DFT results

MgPd6Al8 intermetallic (No. 148); r2SCAN with the RPA's correction; average vacancy-set energy with RPA correction: 1.73 eV
Ca2SnS4 (Pnma); r2SCAN meta-GGA; atomic volume: 27 Å³/atom
Ba3GaN3 (barium gallium nitride) (No. 176); QSGW; minimum vertical gap Eg,dir in qsGW: 2.04 eV
RbKZnI4 (rubidium potassium zinc iodide) (No. 11); r2SCAN+U, scaled to measurement; r2SCAN+U-derived photon energy of Mn(II) emission: 2.29 eV